an UPb₂(100) slab (space group Cmmm) (film 6.7 angstroms in thickness) was studied in GGA-PBEsol, where its mean nearest-neighbour distance equals 2.990 Å, its extent of the slab's atomic coordinates along the surface normal equals 5.098 Å and its shortest interatomic distance equals 2.476 Å.

Within r²SCAN, a MgY₂Sc(110) slab (space group P4/mmm) (film 7.4 angstroms in thickness) is found to have a mean nearest-neighbour distance of 3.196 Å, an extent of the slab's atomic coordinates along the surface normal of 5.243 Å and a shortest interatomic distance of 3.123 Å.

Within r²SCAN, the (10-10) surface of Sc3Rh4Cu (space group R-3m) (6.4 Å film) is found to have a mean nearest-neighbour distance of 2.561 Å, an extent of the slab's atomic coordinates along the surface normal of 5.329 Å and a shortest interatomic distance of 2.425 Å.

Within HSE, the (110) surface of In2SeS (space group Pmn21) (7.6 Å film) is found to have a mean nearest-neighbour distance of 2.538 Å, an extent of the slab's atomic coordinates along the surface normal of 6.831 Å and a shortest interatomic distance of 2.459 Å.

Within r²SCAN, a TaNb₄Ga₃(101) slab (space group I4/mcm) (film 4.5 angstroms in thickness) is found to have a mean nearest-neighbour distance of 2.634 Å, an extent of the slab's atomic coordinates along the surface normal of 2.772 Å and a shortest interatomic distance of 2.503 Å.

Within GGA-PBEsol, a HfFe₂Ge(110) slab (space group Fm3̄m) (film 4.2 angstroms in thickness) is found to have a mean nearest-neighbour distance of 2.449 Å, an extent of the slab's atomic coordinates along the surface normal of 2.502 Å and a shortest interatomic distance of 2.448 Å.

Within r²SCAN, a Pd₈AgZn₂(100) slab (space group C2/m) (film 13.1 angstroms in thickness) is found to have a mean nearest-neighbour distance of 2.611 Å, an extent of the slab's atomic coordinates along the surface normal of 11.95 Å and a shortest interatomic distance of 2.496 Å.

a HfPd₂Au₆(100) slab (space group C2/m) (film 11.7 angstroms in thickness) was studied in r²SCAN, where its mean nearest-neighbour distance equals 2.799 Å, its extent of the slab's atomic coordinates along the surface normal equals 10.66 Å and its shortest interatomic distance equals 2.727 Å.